r²SCAN run on Y2Ru3Ge5 [Ibam] finished: shear modulus = 76 GPa, Young's modulus = 196 GPa
r²SCAN run on VFe6Ge [P4/mmm] finished: largest atomic moment = 2.79 μB, magnetisation = 1.54 T, size of the spin polarisation at Fermi level = 54 %
RPBE run on (130) Ti3PN surface [Cmcm] finished: adsorption energy of H by RPBE = -1.11 eV, adsorption energy of OH by RPBE = -1.863 eV, adsorption energy of H less that of OH by RPBE = 0.75 eV
r2SCAN+rVV10 run on (100) ordered GeTe0.25Se0.75 surface [Pmn21] finished: surface energy = 0.3 J/m2
r²SCAN run on (111) Sc3TiO6 surface [Ia-3] (remark: on (111), next to Sc and Ti) finished: transition-state energy for splitting H2 in r2SCAN = -0.02 eV, energy of H2's fragments side by side in r2SCAN = -0.92 eV
r²SCAN run on ScNi2Ga [Fm-3m] finished: shear modulus = 56 GPa, Young's modulus = 150 GPa
r²SCAN run on A15 trivanadium silicide finished: formation energy = -0.5 eV/atom [measured: formation enthalpy -36 kcal/mol (298 K)]
PBEsol against the same mixture relaxed again run on Ba3Ge5 [Cmcm], compare: mixture finished: energy in PBEsol above the mixture of its competing phases = -27 meV per atom
r2SCAN, against HSE06's band edges run on ordered PbZr0.4Ti0.6O3 [Pmm2], Ni_i finished: defect's donor level, below the conduction-band bottom = 0.73 eV, defect's deepest level, from the nearer band edge = 1.36 eV
the study of a defect in HSE06 (with r2SCAN's lattice and size correction) run on rock salt zinc(II) oxide, H_i finished: formation energy of interstitial H⁺ at the valence-band top, from H2 gas, by HSE06 = -0.47 eV
r²SCAN run on NbS (niobium monosulfide) [P-6m2] (remark: with most of the surface rearranged) finished: share of the equilibrium shape on {0001} = 13.5 %
HSE06 run on Ag2InF6 [P42/mnm] finished: calculated band gap = 0.0 eV
r²SCAN run on ScTi2O5 [Cmcm] finished: magnetic moment = 0.0 μB/atom
r²SCAN run on Ba5Ru2O10 [P63/mmc] finished: calculated least direct gap = 1.28 eV
r2SCAN+U run on Zn2FeInTi2(PO4)6 [R3] finished: volume = 12 Å³/atom
PBEsol run on Hf3OsCu2 [P-3m1] finished: magnetic moment = 0.0 μB/atom